LaO2 in Amm2, (010) surface, 5.6 Å film by DFT-r2SCAN → ionization potential 5.01 eV
PbZnTe2, neutral lead-site vacancy in a sheet, supercell size: 36 atoms by DFT-HSE06 → ionization potential 5.85 eV
Sb2S3 in P-1, 2D sheet, 2 layers thick by SCAN → ionization potential 5.72 eV
CaSn2O3 in Pnma, sheet, 1 layer by TPSS → ionization potential 4.90 eV
Ag2CdSiTe4 in I-42m, (100) surface, 15.7 Å film by MS-PBEl → ionization potential 5.46 eV
Ca2GeS4 (001) surface in Fddd, 11.3 Å thick by DFT (LDA) → ionization potential 6.30 eV
RbSr2TaO5 in Immm, (010) surface, 12.5 Å film by DFT-r2SCAN → ionization potential 5.03 eV
Cs2PdBi2 (010) surface in Cmcm, 15.1 Å thick by HSE12 → ionization potential 2.69 eV
In4AlP2Sb3 in C2, (100) surface, 19.5 Å film by HSE12s+SOC → ionization potential 4.48 eV
MgCd2STe2 (010) surface in Imm2, 19.9 Å thick by HISS → ionization potential 6.28 eV
ZnSe (010) surface in Pmmn, 12.3 Å thick by r2SCAN+D3(BJ) → ionization potential 5.85 eV [measured: ZnSe (F-43m): ionisation energy = 6.7 eV (sum of band gap and electron affinity)]
CsSnSb (11-20) surface in P63mc, 9.0 Å thick by DFT-HSE06 → ionization potential 3.55 eV